DFT results

Q: What does diffusion Monte Carlo on cohesion (with LDA's fixed nodes, against r2SCAN) give for SiNCl (space group Pca2_1, no. 29)?
A: The correction by diffusion Monte Carlo to the cohesive energy is 0.06 eV per atom.

Task: estimate the diffusion Monte Carlo on cohesion (with LDA's fixed nodes, against r2SCAN+rVV10) result for hexagonal antiperovskite Ba3SbN (space group P63/mmc).
Answer: correction by diffusion Monte Carlo to the cohesive energy -0.35 eV per atom

Task: estimate the diffusion Monte Carlo on cohesion (with LDA's fixed nodes, against r2SCAN) result for Mg2Te3O8 (space group C2/c).
Answer: correction by diffusion Monte Carlo to the cohesive energy -0.26 eV per atom

Q: What does diffusion Monte Carlo on cohesion (with LDA's fixed nodes, against r2SCAN) give for LiScF4 (space group Pbcn, no. 60)?
A: The correction by diffusion Monte Carlo to the cohesive energy is 0.02 eV per atom.

Task: estimate the diffusion Monte Carlo on cohesion (with LDA's fixed nodes, against r2SCAN) result for LiAl5S8 (space group F-43m).
Answer: correction by diffusion Monte Carlo to the cohesive energy 0.00 eV per atom

Task: estimate the diffusion Monte Carlo on cohesion (with LDA's fixed nodes, against r2SCAN) result for MgCN2 (space group R-3m, no. 166).
Answer: correction by diffusion Monte Carlo to the cohesive energy -0.05 eV per atom

Q: What does diffusion Monte Carlo on cohesion (with LDA's fixed nodes, against r2SCAN+rVV10) give for TeCl (space group C2/m)?
A: The correction by diffusion Monte Carlo to the cohesive energy is -0.22 eV per atom.

Q: What does diffusion Monte Carlo on cohesion (with LDA's fixed nodes, against r2SCAN+rVV10) give for orthorhombic BaBr2?
A: The correction by diffusion Monte Carlo to the cohesive energy is -0.05 eV per atom.

Q: What does diffusion Monte Carlo on cohesion (with LDA's fixed nodes, against r2SCAN) give for CaF2 (space group Fm-3m)?
A: The correction by diffusion Monte Carlo to the cohesive energy is -0.11 eV per atom.

Q: What does diffusion Monte Carlo on cohesion (with LDA's fixed nodes, against r2SCAN) give for NaAlPH (space group P3m1, no. 156)?
A: The correction by diffusion Monte Carlo to the cohesive energy is -0.01 eV per atom.

Q: What does diffusion Monte Carlo on cohesion (with LDA's fixed nodes, against r2SCAN) give for Sc2TeO6 (space group P321, no. 150)?
A: The correction by diffusion Monte Carlo to the cohesive energy is -0.12 eV per atom.

Q: What does diffusion Monte Carlo on cohesion (with LDA's fixed nodes, against r2SCAN) give for Ba8Sb4H2O (space group I4/mmm, no. 139)?
A: The correction by diffusion Monte Carlo to the cohesive energy is -0.12 eV per atom.

Task: estimate the diffusion Monte Carlo on cohesion (with LDA's fixed nodes, against r2SCAN+rVV10) result for Sr(SCN)2 (space group C2/c, no. 15).
Answer: correction by diffusion Monte Carlo to the cohesive energy -0.13 eV per atom

Q: What does diffusion Monte Carlo on cohesion (with LDA's fixed nodes, against r2SCAN+rVV10) give for BaSrSiO4 (space group P2_1/m, no. 11)?
A: The correction by diffusion Monte Carlo to the cohesive energy is -0.20 eV per atom.

Q: What does diffusion Monte Carlo on cohesion (with LDA's fixed nodes, against r2SCAN+rVV10) give for Ba2Sb2O7 (space group Imma, no. 74)?
A: The correction by diffusion Monte Carlo to the cohesive energy is -0.08 eV per atom.

Q: What does diffusion Monte Carlo on cohesion (with LDA's fixed nodes, against r2SCAN) give for Rb3YF6 (space group I4/mmm, no. 139)?
A: The correction by diffusion Monte Carlo to the cohesive energy is 0.07 eV per atom.

Q: What does diffusion Monte Carlo on cohesion (with LDA's fixed nodes, against r2SCAN) give for perovskite NaSbO3 (space group Pnma)?
A: The correction by diffusion Monte Carlo to the cohesive energy is 0.04 eV per atom.

Q: What does diffusion Monte Carlo on cohesion (with LDA's fixed nodes, against r2SCAN) give for Mg5Te4S (space group Immm)?
A: The correction by diffusion Monte Carlo to the cohesive energy is 0.02 eV per atom.

Task: estimate the diffusion Monte Carlo on cohesion (with LDA's fixed nodes, against r2SCAN) result for NaCaP (space group F-43m, no. 216).
Answer: correction by diffusion Monte Carlo to the cohesive energy -0.14 eV per atom

Q: What does diffusion Monte Carlo on cohesion (with LDA's fixed nodes, against r2SCAN) give for MgBe2Se3 (space group Cmc2_1, no. 36)?
A: The correction by diffusion Monte Carlo to the cohesive energy is -0.08 eV per atom.

Q: What does diffusion Monte Carlo on cohesion (with LDA's fixed nodes, against r2SCAN) give for BaP8 (space group P-1)?
A: The correction by diffusion Monte Carlo to the cohesive energy is -0.09 eV per atom.

Task: estimate the diffusion Monte Carlo on cohesion (with LDA's fixed nodes, against r2SCAN+rVV10) result for Ba5As2O2 (space group Ima2, no. 46).
Answer: correction by diffusion Monte Carlo to the cohesive energy -0.35 eV per atom

Q: What does diffusion Monte Carlo on cohesion (with LDA's fixed nodes, against r2SCAN) give for Ca5Al2Si3O14 (space group P1, no. 1)?
A: The correction by diffusion Monte Carlo to the cohesive energy is -0.02 eV per atom.

Task: estimate the diffusion Monte Carlo on cohesion (with LDA's fixed nodes, against r2SCAN) result for BaSrO2 (space group R-3m, no. 166).
Answer: correction by diffusion Monte Carlo to the cohesive energy -0.06 eV per atom

Q: What does diffusion Monte Carlo on cohesion (with LDA's fixed nodes, against r2SCAN+rVV10) give for Li3P11 (space group R3, no. 146)?
A: The correction by diffusion Monte Carlo to the cohesive energy is -0.19 eV per atom.

Q: What does diffusion Monte Carlo on cohesion (with LDA's fixed nodes, against r2SCAN) give for Be2PN3 (space group Cmc21)?
A: The correction by diffusion Monte Carlo to the cohesive energy is -0.13 eV per atom.

Task: estimate the diffusion Monte Carlo on cohesion (with LDA's fixed nodes, against r2SCAN) result for SrBr2 (space group Pnma, no. 62).
Answer: correction by diffusion Monte Carlo to the cohesive energy 0.13 eV per atom

Task: estimate the diffusion Monte Carlo on cohesion (with LDA's fixed nodes, against r2SCAN) result for Li2BeSiO4 (space group Pc, no. 7).
Answer: correction by diffusion Monte Carlo to the cohesive energy 0.01 eV per atom

Q: What does diffusion Monte Carlo on cohesion (with LDA's fixed nodes, against r2SCAN+rVV10) give for KHS3 (space group P2_1, no. 4)?
A: The correction by diffusion Monte Carlo to the cohesive energy is -0.12 eV per atom.

Q: What does diffusion Monte Carlo on cohesion (with LDA's fixed nodes, against r2SCAN) give for SrAl2Se4 (space group Cccm, no. 66)?
A: The correction by diffusion Monte Carlo to the cohesive energy is 0.03 eV per atom.

Q: What does diffusion Monte Carlo on cohesion (with LDA's fixed nodes, against r2SCAN) give for As2Te2Se (space group R-3m, no. 166)?
A: The correction by diffusion Monte Carlo to the cohesive energy is 0.02 eV per atom.

Task: estimate the diffusion Monte Carlo on cohesion (with LDA's fixed nodes, against r2SCAN) result for RbBS2 (space group R-3c, no. 167).
Answer: correction by diffusion Monte Carlo to the cohesive energy -0.03 eV per atom